Calculated properties

Compound; Space group; Functional; Remark; Mixing energy relative to BaSnF6 and SrSnF6 in the R-3m structure [meV/atom]
rhombohedral BaF12Sn2Sr; R-3m; vdW-DF3-opt2; doubtful: it includes the strain energy of another functional's geometry; -0.362